At the TASK level, an N vacancy near the SiO2/GaN interface, polar faces of GaN (1.3 Å into GaN from interface 1, Ga-face GaN (0001) / SiO2, 4-fold Ga coordination) (remark: one site in one model; one charge is only metastable; the same calculation in HSE06 missed its lab check) shows a (-2/-3) charge transition level above the VBM of GaN of 3.75 eV.
According to r2SCAN, oxygen vacancy near the Al2O3/GaN(0001) interface (interface 2, GaN (000-1) (N face)/amorphous Al2O3, d = 1.1 Å into the Al2O3, site bonded to 3 Al atoms) (remark: one site in one model; the glass itself may hold the carrier; the defect moves or rebonds away from this site; the same calculation in HSE06 missed its lab check) has a (+1/0) charge transition level above the VBM of GaN of 0.77 eV.
At the HSE06 level, an N dangling bond (backed by three Ga) near the interface of Si3N4 on the polar faces of GaN (1.0 Å into the GaN from interface 2, the N face, (000-1), of GaN against Si3N4) (remark: one site in one model; this method failed its lab check on Si and SiC) shows a (0/-1) charge transition level above the VBM of GaN of 1.38 eV, a distance below the GaN CBM of the Fermi level at which charge states 0 and -1 have equal formation energy of 1.83 eV, a thermodynamic charge-state transition energy (0/-1) measured from the valence band top of amorphous Si3N4 of 1.10 eV and a trap level (0/-1) below EC of a-Si3N4 of 3.35 eV.
At the TASK level, an N vacancy near the interface of pseudomorphic Al0.25Ga0.75N on GaN(0001) (1.6 Å into the Al0.25Ga0.75N from interface 2, the N face, (000-1), of GaN against Al0.25Ga0.75N, at a site bonded to 1 Al + 3 Ga) (remark: one site in one model; the same calculation in HSE06 missed its lab check) shows a (+1/0) charge transition level above the VBM of GaN of 2.72 eV and a (0/-1) charge transition level above the VBM of GaN of 2.88 eV.
At the r2SCAN level, a near-interface H interstitial at Al2SiO5 on GaN(0001) (5.1 Å into the GaN from interface 2, the N face, (000-1), of GaN against Al2SiO5, bonded to 1 Ga + 1 N at charge +1, bonded to 3 Ga at charge -1) (remark: one site in one model; the same calculation in HSE06 missed its lab check) shows a (+1/-1) charge transition level above the VBM of GaN of 2.17 eV.
At the HISS level, V_Ga close to the coherent Al0.5Ga0.5N/GaN(0001) heterointerface, Al0.5Ga0.5N strained to GaN (interface 2: N-polar GaN(000-1) in contact with Al0.5Ga0.5N, site 6.0 Å into Al0.5Ga0.5N with 4 N neighbours) (remark: one site in one model; a metastable level in HSE06; the defect moves or rebonds away from this site; the same calculation in HSE06 missed its lab check) shows a (+3/+2) charge transition level above the VBM of GaN of 1.15 eV.